ScTiRuIr [#216]; r2SCAN; DOS(EF) (with SOC): 0.11 per eV per atom; cohesive energy with SOC: 6.21 eV per atom
ZrTaMn2 [P4/mmm]; r2SCAN; DOS(EF) (with SOC): 0.56 per eV per atom; cohesive energy with SOC: 4.87 eV per atom
SrIr2GeAs [#107]; r2SCAN; DOS(EF) (with SOC): 0.35 per eV per atom
CaIrSn [#189]; r2SCAN; DOS(EF) (with SOC): 0.50 per eV per atom